DFT results

crystal	space group	system	method	remark	result	experiment
zeta′-Au$_5$Sn	-	uniaxially strained by +0.75% along [0001]	r2SCAN meta-GGA	-	average strain perpendicular to the loading direction -0.280 %	-
V$_5$Pd	Cmmm	-	HSE03	-	calculated energy band gap 0.00 eV	-
Cu$_7$Si	Fm$\bar{3}$m	uniaxially strained by +1% along [110]	DFT-LDA	-	lowest q = 0 optical phonon frequency ν$_{opt}$ (minus sign if imaginary) 92.61 1/cm	-
NiO$_2$ (nickel dioxide)	P6$_3$mc	-	rVV10	doubtful: it relaxed to a cell whose proportions differ from the given one's by over 8%	lowest q = 0 optical phonon frequency ν$_{opt}$ (minus sign if imaginary) 36.41 1/cm	-
Sr$_3$CaCu$_2$	P4/mmm	-	BEEF-vdW	-	formation energy per atom -0.04 eV atom⁻¹	-
Zn$_3$Ge$_3$P$_3$SbAs$_2$	Cm	-	vdW-DF-cx	-	density of states within about 0.4 eV of the Fermi energy 0.091 states/eV per atom	-
Ca1 Cd1 Ru1 Zn3	R3m, No. 160	-	r2SCAN meta-GGA	doubtful: the cell and its end members may not have kept one structure	enthalpy of mixing ΔH$_{mix}$ from the R$\bar{3}$m end members Ca$_2$RuZn$_3$ and Cd$_2$RuZn$_3$ -75.19 meV per atom	-
ZrSi$_4$C$_5$	I$\bar{4}$	-	DFT (PBEsol)	-	stiffness matrix element C13 152.5 GPa; stiffness matrix element C33 310.8 GPa; stiffness matrix element C44 123.9 GPa; ν$_H$ 0.289; longitudinal acoustic velocity (polycrystalline average) 9.265 km s⁻¹; transverse acoustic velocity v$_T$ in polycrystalline form 5.045 km s⁻¹	-
GeBi$_2$SeTe$_3$	R3m	+1.2% (11$\bar{2}$0) biaxial strain	r2SCAN+rVV10	-	calculated energy band gap 0.23 eV	-
Ti$_2$VMoN$_4$	P$\bar{6}$m2	-	DFT (PBEsol)	-	K$_0$ 324 GPa	-
AgInTe$_2$ (silver indium telluride)	I$\bar{4}$2m	+1% (110) biaxial strain	vdW-DF-cx	-	calculated energy band gap 0.92 eV	unstrained AgInTe2 (I-42d): band gap 1.0 eV (bulk)
hcp Cd	P63/mmc	at 6 GPa	HSE06 hybrid DFT	doubtful: the k-mesh, or the interpolation on it, may be too coarse; without LO-TO splitting	ω$_{max}$(Γ) 155 1/cm	-